GeSi13 [R3m], uniaxially strained by -3% along [1-100] | MACE-MPA-0 (machine-learned potential) | energy relative to the unstrained structure: 7.446 meV atom⁻¹ | applied uniaxial stress (σ > 0 for tension): -3.844 GPa
O4TiV [I41md], (001) plane strained biaxially by +1.5% | MACE-MPA-0 (machine-learned potential) | energy relative to the unstrained structure: 2.450 meV atom⁻¹ | avg. in-plane stress (+ = tension): 2.668 GPa
GePtSiTi [Pmn21], uniaxially strained by +3% along [100] | r²SCAN | energy relative to the unstrained structure: 5.869 meV atom⁻¹ | applied uniaxial stress (σ > 0 for tension): 4.046 GPa
51R-silicon carbide, (0001) plane strained biaxially by +0.5% | EDIP (force field) | energy relative to the unstrained structure: 0.816 meV atom⁻¹ | avg. in-plane stress (+ = tension): 2.513 GPa
gamma-Ba4O9Ta2 [P63/m], (0001) plane strained biaxially by -2.4% | PET-OMAD-S (machine-learned potential) | energy relative to the unstrained structure: 9.557 meV atom⁻¹ | avg. in-plane stress (+ = tension): -3.728 GPa
In4O4SSe [Pmmm], (001) plane strained biaxially by -1% | PBEsol | energy relative to the unstrained structure: 2.358 meV atom⁻¹ | avg. in-plane stress (+ = tension): -2.014 GPa
PbSe2Sn3Te2 [I4/mmm], (001) plane strained biaxially by +1.5% | PBE+SOC | energy relative to the unstrained structure: 4.932 meV atom⁻¹ | avg. in-plane stress (+ = tension): 1.646 GPa
Ti3CN2 [P21/m], -3% biaxial strain in the (001) plane | GFN1-xTB (tight binding) | energy relative to the unstrained structure: 23.88 meV atom⁻¹ | avg. in-plane stress (+ = tension): -14.53 GPa
ordered Ge0.5Si0.5O2 [C2], uniaxial ε_[001] = -4.5%, ε⊥ = 0 | rigid-ion Morse (force field) | energy relative to the unstrained structure: 6.043 meV atom⁻¹ | applied uniaxial stress (σ > 0 for tension): -2.593 GPa
Ni2Cu5 [C2/m], -1% biaxial strain in the (001) plane | EAM (force field) | energy relative to the unstrained structure: 1.480 meV atom⁻¹ | avg. in-plane stress (+ = tension): -2.078 GPa
C7Si [P-43m], (001) plane strained biaxially by +1% | Tersoff (force field) | energy relative to the unstrained structure: 3.351 meV atom⁻¹ | avg. in-plane stress (+ = tension): 7.861 GPa
B3 beryllium selenide, uniaxially strained by -2.4% along [111] | PET-MAD-S 1.6+D3(BJ) (machine-learned potential) | energy relative to the unstrained structure: 5.181 meV atom⁻¹ | applied uniaxial stress (σ > 0 for tension): -4.145 GPa
matlockite-type SrFBr [P4/nmm], -1% uniaxial strain along [110] | CHGNet 0.3.0+D3(BJ) (machine-learned potential) | energy relative to the unstrained structure: 0.255 meV atom⁻¹ | applied uniaxial stress (σ > 0 for tension): -0.385 GPa
Ga8PAs6Sb [Pmm2], +2% biaxial strain in the (001) plane | PBEsol | energy relative to the unstrained structure: 5.926 meV atom⁻¹ | avg. in-plane stress (+ = tension): 2.091 GPa
NbO6TaTl2 [P4/mmm], uniaxially strained by +3% along [110] | HSE06 (remark: doubtful: it includes the strain energy of another functional's geometry) | energy relative to the unstrained structure: 6.732 meV atom⁻¹
tetradymite-type Sb2SeTe2 [R-3m], +0.75% uniaxial strain along [11-20] | PBE+D3(BJ) | energy relative to the unstrained structure: 0.288 meV atom⁻¹ | applied uniaxial stress (σ > 0 for tension): 0.424 GPa
wurtzite indium arsenide, (11-20) plane strained biaxially by +0.5% | PBEsol | energy relative to the unstrained structure: 0.403 meV atom⁻¹ | avg. in-plane stress (+ = tension): 0.495 GPa
tetragonal zirconium oxysulfide [P4/nmm], (001) plane strained biaxially by -1.5% | PET-OMat-S (machine-learned potential) | energy relative to the unstrained structure: 5.618 meV atom⁻¹ | avg. in-plane stress (+ = tension): -4.464 GPa
MnNiP2S6, sheet, +1% uniaxial strain along a shortest lattice vector | SevenNet-l3i5 (machine-learned potential) | energy relative to the unstrained structure: 0.421 meV atom⁻¹ | uniaxial stress (tension positive): 0.454 N/m
stannite CZTSe, +1.5% (100) biaxial strain, out-of-plane dimension fixed | r²SCAN | energy relative to the unstrained structure: 4.370 meV atom⁻¹ | avg. in-plane stress (+ = tension): 1.949 GPa
MgZn2O3 [I-4m2], +1% biaxial strain in the (100) plane | PBEsol | energy relative to the unstrained structure: 1.481 meV atom⁻¹ | avg. in-plane stress (+ = tension): 2.175 GPa
alpha-cristobalite-like carbon dioxide, uniaxially strained by +1% along [001] | PET-OMAD-S+D3(BJ) (machine-learned potential) | energy relative to the unstrained structure: 0.451 meV atom⁻¹ | applied uniaxial stress (σ > 0 for tension): 1.933 GPa
Hf2MgO6Zn [R3], (11-20) plane strained biaxially by -0.5% | PET-OMat-S+D3(BJ) (machine-learned potential) | energy relative to the unstrained structure: 0.507 meV atom⁻¹ | avg. in-plane stress (+ = tension): -1.449 GPa
CdHg3Se2Te2 [Pm], (001) plane strained biaxially by -1.2% | MACE-MPA-0 (machine-learned potential) | energy relative to the unstrained structure: 2.159 meV atom⁻¹ | avg. in-plane stress (+ = tension): -0.858 GPa
rocksalt lanthanum arsenide, (001) plane strained biaxially by -3% | r²SCAN | energy relative to the unstrained structure: 33.09 meV atom⁻¹ | avg. in-plane stress (+ = tension): -6.380 GPa
rocksalt zirconium nitride, (001) plane strained biaxially by +1.6% | PET-OMAD-S (machine-learned potential) | energy relative to the unstrained structure: 10.38 meV atom⁻¹ | avg. in-plane stress (+ = tension): 8.514 GPa
In2SSe2 [P-3m1], +1% biaxial strain in the (0001) plane | PET-OMat-S+D3(BJ) (machine-learned potential) | energy relative to the unstrained structure: 1.787 meV atom⁻¹ | avg. in-plane stress (+ = tension): 1.156 GPa
Hf3ZrO8 [P-42m], -2.25% biaxial strain in the (001) plane | PET-OMAD-S (machine-learned potential) | energy relative to the unstrained structure: 20.32 meV atom⁻¹ | avg. in-plane stress (+ = tension): -13.82 GPa
NbS4W, sheet, in-plane strain: +3.6%, biaxial | PET-MAD-S 1.6 (machine-learned potential) | energy relative to the unstrained structure: 34.29 meV atom⁻¹ | average in-plane stress σ2D (+ tensile, − compressive): 4.689 N/m
sodium orthosilicate [P-1], uniaxially strained by -2% along [010] | PET-OMat-S (machine-learned potential) | energy relative to the unstrained structure: 1.487 meV atom⁻¹ | applied uniaxial stress (σ > 0 for tension): -1.789 GPa
Cd2Hg3Se2Te3 [Imm2], +3% (001) biaxial strain, out-of-plane dimension fixed | PBE | energy relative to the unstrained structure: 14.85 meV atom⁻¹ | avg. in-plane stress (+ = tension): 2.154 GPa
Ge3N8Si2Sn [Pm], uniaxially strained by -1% along [100] | PBEsol | energy relative to the unstrained structure: 0.721 meV atom⁻¹ | applied uniaxial stress (σ > 0 for tension): -1.742 GPa